Calculations on one Kr atom in LaAlO3 glass (at rest in the lowest-energy site of one cell, centered 2.32 Å from the nearest atom of the pristine glass, shortest contact Kr–O 2.80 Å) with r²SCAN+rVV10 (remark: a learned potential made the glass; the energy may include a settling of the glass) yield a Bader charge of Kr of -0.01 e, a largest displacement of an atom of the glass of 0.51 Å and a strain energy of the glass of 0.40 eV. Calculations on one Kr atom in Al2SiO5 glass (at one cell's bottleneck, in a ring of 4 Al, 2 Si and 6 O atoms, centred 1.37 Å from the nearest atom of the undisturbed glass, closest contact Kr to Al 2.60 Å, at the transition state) with r²SCAN+rVV10 (remark: a learned potential made the glass; bonds of the glass change) yield a Bader charge of Kr of -0.04 e, a largest displacement of an atom of the glass of 1.40 Å and a strain energy of the glass of 2.85 eV.